Calculated properties

We ran LDA on Au$_{3}$Pt(11$\bar{2}$0) surface in R$\bar{3}$m (slab thickness = 4.3 Å) and found that its calculated E$_{g}$ is 0.00 eV. When the (100) surface of CaPtH4 in Immm (5.8 Å film) is calculated with HSE06, the calculated E$_{g}$ is 2.36 eV. We ran LDA on Ga2AsBi in I-42d and found that its calculated E$_{g}$ is 0.00 eV. When Mg2NiSO3 in Amm2 is calculated with TPSS, the calculated E$_{g}$ is 0.55 eV. We ran HSE06 on TiNa$_{2}$TeO$_{6}$(11$\bar{2}$0) surface in R$\bar{3}$ (slab thickness = 10.8 Å) and found that its calculated E$_{g}$ is 3.79 eV. We ran HSE06 on Al$_{8}$GaInAs$_{4}$Sb$_{6}$ in Pm and found that its calculated E$_{g}$ is 0.67 eV. We ran HSE06+D3(BJ) on GaInSSe(100) surface in Pmn2$_{1}$ (slab thickness = 3.9 Å) and found that its calculated E$_{g}$ is 1.84 eV. When Al$_{3}$Ga$_{2}$Sb$_{5}$(100) surface in I$\bar{4}$m2 (slab thickness = 6.5 Å) is calculated with HSE06, the calculated E$_{g}$ is 0.53 eV.